{"compound": "Zn2SSe(11-20) surface", "space_group": "P3m1", "system": "t_film = 7.8 Å", "method": "HSE06@PBE", "calculated direct band gap [eV]": 3.489}
{"compound": "MgCdZn2S4", "space_group": "R3m", "system": "Al dopant on a Zn site (site 2 of 2), 1-in-8 replacement", "method": "GGA-PBE", "calculated largest energy gap near the Fermi level [eV]": 1.577, "calculated energy gap between occupied and unoccupied states [eV]": 0.000}